First-principles data

Compound; Symmetry; Case; Method; Remark; DOS near E_F (about ±0.2 eV) [states/eV per atom]
AuSnBi₂; No. 59; (100)-oriented surface, t_film = 5.9 Å; optB88-vdW; doubtful; 0.541
TiTaNi2Si2; Amm2; (010) surface, 3.9 Å film; DFT (LDA); -; 1.143